First-principles data

compound, system, functional, remark, result
"methyl-terminated amorphous SiO₂ with residual OH (2.8 Si-CH₃ and 1.4 OH per nm²), a model of SiOCH", "reaction Ru(chd)(CO)3 → Ru(chd)(CO)2* + CO (Ru(chd)(CO)3 = tricarbonyl(1,3-cyclohexadiene)ruthenium) at a full inhibitor layer of bis(dimethylamino)dimethylsilane (bound by SiMe2(NMe2)2 + H* → SiC4H12N* + C2H7N; 0.7 per nm²), 1.45 nm² periodic slab, gas held at 10 Pa", transition-state theory on ωB97M-V//r²SCAN+rVV10, "not checked against measurements; a spectator ligand has slipped on or left its metal; from a constrained structure, not a true saddle; one patch of a glass that a learned potential made; the constraint may raise the top; the slab may have a lower form; the true top may be higher; with estimated vibrations", base-10 logarithm of the unimolecular rate constant from the adsorbed state in s⁻¹ at 250 °C -8.1
single Mo adatom on 1 ML pseudomorphic Au/Ru(0001), -, r²SCAN+rVV10, the added element's arrangement is assumed, "shortest interatomic distance to Au at the top of the lowest hopping barrier 2.75 Å; vertical distance above the clean surface's outermost atom at the saddle of the minimum-barrier hop 2.29 Å; Bader partial charge at the lowest-barrier hop's transition state 0.61 e; abs(μ_spin) on the adatom (Hirshfeld, easiest-hop saddle) 4.46 μ_B"
gas-phase reaction SiMe2 → SiMe + Me, -, a collision-limit estimate on PBE0-D3(BJ), not checked against measurements, "log10 k_∞ (s⁻¹), upper bound, 200 °C -15.8; log10 k_∞ (s⁻¹), upper bound, 300 °C -10.0; log10 k_∞ (s⁻¹), upper bound, 400 °C -5.9"
"hydrogen interstitial defect in a-Ga-Zn-O, Ga/Zn = 5/1", sample-averaged, HSE06 + transition-state theory with r²SCAN prefactors, "a learned potential made the glass; the activation energy is too high, to judge by measurements", "activation energy of the defect diffusion coefficient, charge +1, 100–400 °C 1.34 eV"